Simulation summary

formula; space group; functional; result
VWAl; I4mm; PBEsol+DMFT; "maximum long-time d-shell magnetic moment in the paramagnetic phase 0.172 μ_B; largest instantaneous d-shell moment m_inst 1.801 μ_B; quasiparticle mass enhancement 1.161"
monoclinic C₂CrN₄Nb₄V; Cm; PBEsol+DMFT; "maximum long-time d-shell magnetic moment in the paramagnetic phase 0.201 μ_B; largest instantaneous d-shell moment m_inst 1.867 μ_B; quasiparticle mass enhancement 1.183"
rhombohedral MnNi; R-3m; PBEsol+DMFT; "maximum long-time d-shell magnetic moment in the paramagnetic phase 3.218 μ_B; largest instantaneous d-shell moment m_inst 3.461 μ_B"
trigonal N₅NbTa₃V; P3m1; PBEsol+DMFT; "maximum long-time d-shell magnetic moment in the paramagnetic phase 0.054 μ_B; largest instantaneous d-shell moment m_inst 1.687 μ_B; quasiparticle mass enhancement 1.122"